First-principles data

CH3C(C)(CH2)NH2* → CH3C(CH2)NH2* + C* on Pt(111)
functional: r²SCAN+rVV10//rev-vdW-DF2
remark: not checked against measurements
reaction energy (each species adsorbed separately): -0.69 eV

Si0.5Ge0.5(100)-(2×1), with one Cl on each dimer atom, etch step (*GeCl)(*Si)2SiCl + H(g) → Si-H-Si, with the radical bridging the two atoms whose bond has parted (H• breaking the Si-Si back bond), at a site where one Si atom starts bonded to Cl at 2.05, Si at 2.35, Si at 2.36, Ge at 2.47 Å, 1.22 nm² cell
functional: HSE06-D3(BJ)//r²SCAN+rVV10
remark: not checked against measurements; its electronic state is in doubt; one random arrangement of the alloy
reaction energy (from the separated reactants to the product): -0.47 eV

CH3OH* → CH3* + OH* on CO-precovered Mo(110) (12.5 CO/nm²), 1.12 nm² of surface per periodic cell
functional: r²SCAN+rVV10//rev-vdW-DF2
remark: not checked against measurements
reaction energy (each species adsorbed separately): -1.13 eV

dissociation step *C2H5 → *CH3 + *CH2 on the (110) facet of CoSi2 terminated by both Co and Si
functional: r²SCAN+rVV10//rev-vdW-DF2
remark: not checked against measurements
reaction energy (each species adsorbed separately): -0.39 eV

H2(ad) → 2 H(ad) on Rh(211) (EtCp precoverage: 2.2 nm⁻²), 1.78 nm² of surface per periodic cell
functional: r²SCAN+rVV10//rev-vdW-DF2
remark: not checked against measurements; it may split as it lands; the search may have missed a lower arrangement of the layer; the slab's lower magnetic state isn't used
reaction energy (each species adsorbed separately): -1.08 eV

the reaction Ta(CH3)NCl2* → Ta(CH3)Cl2* + N* on N-terminated ε-TaN(10-11)
functional: rev-vdW-DF2
remark: this method puts whole depositions too far uphill
reaction energy (each species adsorbed separately): 0.78 eV

formation of Ru(CH3CH(CH2)CH3)Cl(CO)3* and Al(CH3CH(CH2)CH3)2Cl* from RuCl(CO)3* and Al(CH3CH(CH2)CH3)3Cl* on the Al/Ru-terminated RuAl(110) slab
functional: optB88-vdW//rev-vdW-DF2
remark: this method puts whole depositions too far uphill; a ligand is bound by another atom than usual
reaction energy (each species adsorbed separately): -0.93 eV

Si(110) with one H bonded to every outermost Si atom, etch step (*Si)(*SiH)Si(OH)2 + OH(g) → Si-O-Si, with the radical bridging the two atoms whose bond has parted (OH• breaking the Si-Si chain bond; once the site has reacted with 1 H2O), simulation cell with a 1.25 nm² cross-section parallel to the surface
functional: HSE06-D3(BJ)//r²SCAN+rVV10
remark: not checked against measurements; its electronic state is in doubt
reaction energy (from the separated reactants to the product): -2.35 eV